Calculations on the (100) facet of BaRhIrSn₂ (space group I4̄m2) (8.9 Å thick film) with r2SCAN+SOC yield a calculated band-gap energy of 0.00 eV.
Calculations on HfZrV₂Se₈ (space group C2/m) with HSE12s yield a calculated band-gap energy of 0.00 eV.